cubic V(100)/cubic NaBr(100) interface | r2SCAN+rVV10 (remark: this method failed a lab check: work of separation) | work of separation 0.432 J/m²
Al0.1875Ga0.8125N/Al0.0625Ga0.9375N on Al0.1875Ga0.8125N(10−10) | HSE06 + SOC (remark: this method failed a lab check: barrier for holes) | valence band step from Al0.0625Ga0.9375N to Al0.1875Ga0.8125N -0.0842 eV
Cmc21 Bi2GeO5(110) on Cmcm InI(111) | r2SCAN+rVV10 | work of separation 0.588 J/m² | closest atomic contact across the interface 2.26 Å | interface dipole (ID) -1.24 eV
PrPd2Si2 in I4/mmm | r2SCAN meta-GGA | volume 17.9 Å3/atom
cubic Xe(100) grown on tetragonal AcOBr(001) | r2SCAN+rVV10 with HSE06 band edges | valence band step from AcOBr to Xe -0.976 eV | conduction band step from AcOBr to Xe 0.811 eV
cubic PrHg(110)/cubic TaN(100) interface, coincidence cell 2 | r2SCAN+rVV10 | work of separation 2.00 J/m² | closest atomic contact across the interface 2.52 Å | contact potential difference Φ(PrHg) − Φ(TaN) 0.278 eV
R-3c Ba3W2O9(01-12) on Fm-3m PbS(110) | r2SCAN+rVV10 | work of separation 0.593 J/m² | closest atomic contact across the interface 2.52 Å | interface dipole (ID) -0.397 eV
rhombohedral NaHoS2(10-14)/cubic GaAs(100) interface | r2SCAN+rVV10 | work of separation 0.830 J/m² | closest atomic contact across the interface 2.49 Å | interface dipole (ID) -1.24 eV
monoclinic Ni3Sn4(001)/TiSi2(001) [Fddd] interface | r2SCAN+rVV10 | work of separation 2.57 J/m² | closest atomic contact across the interface 2.30 Å | contact potential difference Φ(Ni3Sn4) − Φ(TiSi2) 0.716 eV
interface of GaN with AlN on GaN(0001) | HSE06 + SOC | conduction band step from GaN to AlN 1.36 eV | calculated band gap of GaN 3.22 eV | calculated band gap of AlN 5.08 eV; vs measured: the interface of AlN with GaN: conduction band offset 1.8 eV (in size, approximate value)
interface of InGaAs (In content 12.5%) with AlAs on GaAs(001) | HSE06 + SOC | conduction band step from In0.125Ga0.875As to AlAs 0.248 eV | valence band step from AlAs to In0.125Ga0.875As 0.634 eV | calculated band gap of In0.125Ga0.875As 1.09 eV | calculated band gap of AlAs 1.97 eV
Sc2OSe2 in C2/m | r2SCAN meta-GGA | volume 20.3 Å3/atom